First-principles data

crystal & system & theory & remark & result \\
\hline
solid Ti(C6H7N2)2(NMe2)2 (C6H7N2 has SMILES CN=c1cccc[n-]1) & molecular crystal, space group Fdd2, 2 formula units per primitive cell & rev-vdW-DF2 & - & density 1.298 g/cm^3; smallest unit cell dimension 8.510 Å; intermediate lattice parameter 13.502 Å; largest lattice constant 31.193 Å \\
Mo(110)/w-Al$_{0.67}$Sc$_{0.33}$N(0001)/Mo(110) capacitor in short circuit & 8 cation planes thick, ordered alloy with zigzag chains of the rarer cation, bcc Mo strained to fit the film, abrupt single-domain model, with 1 N added for each outermost cation at its top interface, polarized toward the top interface & r2SCAN+rVV10 & not checked against measurements & Δ(E$_{CBM}$ − E$_{F}$) at the top interface relative to the stoichiometric termination 0.63 eV \\
N_O in amorphous In-Ga-Zn-O (In:Ga:Zn = 2:1:3) & O site, first shell in the undefected cell: 2 Zn at 1.98, 2.02 Å + 2 In at 2.07, 2.23 Å & HSE06 (relaxed in HSE06) & a learned potential made the glass; not checked against measurements, and a related check on crystals missed; one site in one model & reaction energy ΔE for V_O (charge 0) + ½N$_{2}$ → filled site (charge -1) with E$_{F}$ at the conduction band minimum (negative if favourable) 0.68 eV; reaction energy ΔE for V_O (charge +2) + ½N$_{2}$ → filled site (charge -1) with E$_{F}$ at the conduction band minimum (negative if favourable) -0.57 eV \\
gas-phase reaction Si(CH3)3(OCH(CH2N(CH3)2)(CH3)) → Si(CH3)3(OCHCH3) + CH3N(CH2)CH3 & - & a collision-limit estimate on ωB97M(2)//PBE0-D3(BJ) with Lindemann falloff & not checked against measurements & log10 of an upper bound on the rate constant in s⁻¹ at 300 °C, in 100 Pa of N$_{2}$ -8.1 \\